DFT results

With HISS, we obtain for the rhombohedral SrMg2Rh(11-20) surface (space group R3m) (11.5 Å thick layer) a DOS near EF (about ±0.2 eV) of 0.397 states/eV per atom. With HSE06, we obtain for La3ScZn4 (space group P4/mmm) a DOS near EF (about ±0.2 eV) of 0.900 states/eV per atom. Calculations on the monoclinic Sr2Pt2Al3(001) surface (space group C2/m) (12.9 Å thick layer) with HSE06 (remark: doubtful) yield a DOS near EF (about ±0.2 eV) of 0.275 states/eV per atom. With rMS-RPBEl, we obtain for Hf4MoPd (space group P4/mmm) a DOS near EF (about ±0.2 eV) of 1.269 states/eV per atom. Calculations on the monoclinic V5Pd(010) surface (space group C2/m) (9.1 Å thick layer) with HSE06 yield a DOS near EF (about ±0.2 eV) of 0.751 states/eV per atom. Calculations on the (10-10) surface of ScCo2 (space group P63/mmc) (4.1 Å film) with HSE06 (remark: doubtful) yield a DOS near EF (about ±0.2 eV) of 0.210 states/eV per atom. With r2SCAN, we obtain for the (110) surface of MgGa2 (space group I4/mmm) (10.7 Å film) a DOS near EF (about ±0.2 eV) of 0.393 states/eV per atom. With rev-vdW-DF2, we obtain for the tetragonal BaMg2AgSi(100) surface (space group I4mm) (9.1 Å thick layer) a DOS near EF (about ±0.2 eV) of 0.489 states/eV per atom. Calculations on the rhombohedral PtFeO2(11-20) surface (space group R-3m) (4.2 Å thick layer) with r2SCAN yield a DOS near EF (about ±0.2 eV) of 0.390 states/eV per atom, a spin polarization around the Fermi energy of 52.15 % and a largest atomic spin magnetic moment of 3.897 Bohr magnetons. Calculations on BaLa2Pt (space group R-3m) with r2SCAN yield a DOS near EF (about ±0.2 eV) of 1.429 states/eV per atom and a mean magnitude of the group velocity on the Fermi surface of 1.821 10⁵ m/s. Calculations on the orthorhombic HfPtZn(100) surface (space group Cmcm) (8.6 Å thick layer) with r2SCAN (remark: doubtful) yield a DOS near EF (about ±0.2 eV) of 0.588 states/eV per atom. Calculations on the cubic ZrNbMn2(110) surface (space group Fm-3m) (4.4 Å thick layer) with MS-PBEl yield a DOS near EF (about ±0.2 eV) of 0.970 states/eV per atom, a spin polarization around the Fermi energy of -15.23 % and a largest atomic spin magnetic moment of 2.923 Bohr magnetons. With LDA, we obtain for an isolated sheet of monoclinic NbCo2Te3 (space group P2_1/m) (2-layer) a DOS near EF (about ±0.2 eV) of 0.869 states/eV per atom and a largest atomic spin magnetic moment of 1.226 Bohr magnetons. Calculations on the (10-10) surface of CrRu3 (space group P63/mmc) (11.5 Å film) with r2SCAN yield a DOS near EF (about ±0.2 eV) of 1.060 states/eV per atom. With r2SCAN, we obtain for tetragonal MgPdAu6 (space group I4/mmm) a DOS near EF (about ±0.2 eV) of 0.288 states/eV per atom. With SOGGA, we obtain for the orthorhombic YNiGa2(001) surface (space group Cmcm) (6.6 Å thick layer) a DOS near EF (about ±0.2 eV) of 0.854 states/eV per atom.